Computed values

crystal & space group & case & functional & remark & result \\
\hline
BP (F-43m) with S on 3.12% of the P sites (1.3×10²¹ cm⁻³) & - & periodic array of neutral dopants, at the undoped r2SCAN lattice, no spin-orbit coupling & r2SCAN & not checked against measurements & dopant scattering potential for electrons (rms matrix element times cell volume, between states 0.69 Å⁻¹ apart and 0.04 eV from the band edge) 6 eV Å³ \\
clean NiAl(110) surface with an adsorbed W_4 cluster & - & most stable flat-lying geometry & r2SCAN+rVV10 & - & shortest W-W distance within the cluster 2.41 Å; shortest distance to a surface Ni atom 2.50 Å; net Bader charge on the cluster -1.16 e; net Hirshfeld spin moment on the cluster 0.0 μB; adhesion energy against the free cluster frozen in this shape (positive if bound) 11.24 eV \\
solution-phase oxidation by ClO⁻ of the Si–Si linkage in SiF$_{3}$–SiH$_{3}$ (a cluster mimicking silicon, with water as solvent) & - & 1 M etchant, +3 explicit H2O, multi-step oxidation & LC-ωPBE-D3(BJ)/SMD//B3LYP-D4 & this method missed its lab check; only the oxidant's O transfer was searched, and its Cl transfer may be much faster & Gibbs energy barrier at 25 °C (largest rise from the reactants or any minimum reached first) 64.6 kJ/mol; log10 of the Eyring rate per bond in s⁻¹ (25 °C, 1 mol/L of etchant) 1.5 \\
(110) MgF$_{2}$ & - & reaction Mg(SCH3)* + F* + CH3SH(g) → Mg(SCH3)2* + HF(g) at a top Mg atom (originally bonded to 5 F), lateral cell area of 1.58 nm² & ωB97M-V//r2SCAN+rVV10 & not checked against measurements; a state may be metastable & reaction energy of the ligand's uptake 1.44 eV \\
cubic AlSb & - & N incorporated on the Sb sublattice, charge state q = 0 & PBEsol (partly with r2SCAN force constants) + T-matrix & not checked against measurements & lowest resonant phonon-scattering frequency (sharp or broad, from the scattering phase shifts) 2.8 THz \\
gas-phase protolysis TiH(CH3)Cp2 + H2 → TiH2Cp2 + CH4 & - & - & transition-state theory with Eckart tunneling on PBE0-D3(BJ)//ωB97X-D3(BJ) & the same calculation in ωB97M-V missed its lab check on rates; part of the path wasn't followed, so the barrier may be higher & log10 of the rate constant in cm³ molecule⁻¹ s⁻¹ (100 °C, high-pressure limit) -16.7; log10 of the rate constant in cm³ molecule⁻¹ s⁻¹ (200 °C, high-pressure limit) -16.1; log10 of the rate constant in cm³ molecule⁻¹ s⁻¹ (300 °C, high-pressure limit) -15.6; log10 of the rate constant in cm³ molecule⁻¹ s⁻¹ (400 °C, high-pressure limit) -15.3 \\
monoclinic CoGe & C2/m & - & r2SCAN & not checked against measurements & share of the Fermi surface area (open sheets) 100 % \\
otherwise H-passivated Si(001)-(2×1) surface & - & band of the Si-Cl stretch of Cl bonded to Si (one mode per cell) at the reacting site after the step BCl3(g) → BCl2* + Cl* (at the two atoms of one dimer (bare Si and bare Si)), lateral cell size 2.4 nm² & rev-vdW-DF2 & the product may have lower forms & harmonic wavenumber 501 cm-1 \\
amorphous ternary oxide containing indium and zinc in a mole ratio of 1 to 2 & - & O atom (bonded to 2 In and 2 Zn at 1.98 to 2.22 Å) (the lower in coupling of 2 such), defect-free, melt-quenched sample 7 & LAK on r2SCAN geometries & such values missed their lab check; a learned potential made the glass & quadrupole coupling C_Q of ¹⁷O 1.91 MHz \\
Hf segregant at the Ti-terminated Ru(0001)/TiN(111) coincidence interface & - & solute coverage 1 atom per 1.01 nm², 16:13 coincidence cell, 13.9° rotation, TiN strained 0.3% and 0.3% & r2SCAN & not checked against measurements; an idealized interface, with no sites tried inside the TiN & segregation energy from a substitutional site in bulk Ru (negative if bound) (most stable site) -0.30 eV \\
bixbyite O$_{3}$Y$_{2}$ & - & H interstitial paired with Ge incorporated on the Y sublattice, charge -1, spin 1/2, on the Y site with 6 O at a mean 2.28 Å, about C1 symmetry, nucleus: O with 1 H at 0.99 Å and 3 Y at 2.28 to 2.38 Å, 3.23 Å from the atom with the most spin & PBEsol on HSE06 geometries & this charge is never the stable one & isotropic ¹⁷O hyperfine coupling a -35.8 MHz; axial ¹⁷O hyperfine coupling b (A∥ = a + 2b) -5.46 MHz; quadrupole coupling eQVzz/h of ¹⁷O -6.41 MHz; net spin on the atom (in its Voronoi cell) 0.034 electrons \\
AlCV$_{2}$ & P6$_{3}$/mmc & MAX structure, stretched along [0001] with every other stress component held at zero & r2SCAN & - & transverse strain (along [2-1-10], at 1% tensile strain) -0.2 %; transverse strain (along [2-1-10], at 2.5% tensile strain) -0.5 %; transverse strain (along [2-1-10], at 5% tensile strain) -1.0 %; transverse strain (along [2-1-10], at 7.5% tensile strain) -1.3 %; transverse strain (along [2-1-10], at 10% tensile strain) -1.6 %; transverse strain (along [2-1-10], at 12.5% tensile strain) -1.8 % \\
regular Si–O bond near the interface of orthorhombic-phase Hf$_{0.5}$Zr$_{0.5}$O$_{2}$(100) on amorphous SiO$_{2}$ & - & 0.1 Å into the amorphous SiO2 from interface 2, total charge 0, reaction: among the atoms of Si-O + H2, a step that breaks Si-O and H-H and forms Zr-O, Si-H and O-H & r2SCAN + harmonic transition-state theory & one path at one site in one model; a more direct path may be much lower; only H's modes are counted, with one too many at the saddle; no tunnelling; not checked against measurements & kinetic isotope effect on the forward rate, hydrogen over deuterium (at 125 °C) 0.8; kinetic isotope effect on the forward rate, hydrogen over deuterium (at 400 °C) 1.1; kinetic isotope effect on the reverse rate, hydrogen over deuterium (at 125 °C) 1.6; kinetic isotope effect on the reverse rate, hydrogen over deuterium (at 400 °C) 1.3 \\
reaction 1/2 [RhCl(CO)2]2(g) + 2 AlI3(g) → RhAl(s) + AlClI2(g) + 2 CO(g) + 2 I2(g) & - & - & optB88-vdW//rev-vdW-DF2 & this method missed its lab check, putting depositions too far uphill & reaction free energy with each gas at 1 bar (200 °C) 0.64 eV; reaction free energy with each gas at 1 bar (300 °C) 0.33 eV; reaction free energy with each gas at 1 bar (400 °C) 0.02 eV \\
α-cristobalite SiO2(101) with 4.9 single silanols per nm² & - & reaction O-Si(OEt)3* + O3 → O-Si(OEt)2(OCHMe-OOOH)* (oxidant's insertion; following O-H* + Si(OEt)4 → O-Si(OEt)3* + EtOH; the grafted Si is bonded to one O of the surface), 1.63 nm² cell & HSE06-D3(BJ)//r2SCAN+rVV10 & not checked against measurements; one determinant describes ozone poorly & activation barrier (from the adsorbed state) 0.66 eV; transition-state energy (relative to the separated reactants) 0.42 eV; reverse barrier 2.96 eV; overall barrier (largest rise from any state to a later one) 0.66 eV \\
Si$_{2}$H$_{6}$ adsorbed on Si-terminated NbSi$_{2}$(10-12) precovered with 6.5 Br per nm² & - & simulation cell of 1.53 nm² in the surface plane & RPBE//rev-vdW-DF2 & the same calculation in rev-vdW-DF2 missed its lab check on clean surfaces; the surface itself rearranges; an adsorbed state may be short-lived; it may split as it lands; it binds differently on the clean surface & change in adsorption energy from the clean surface (positive if weaker) 0.37 eV \\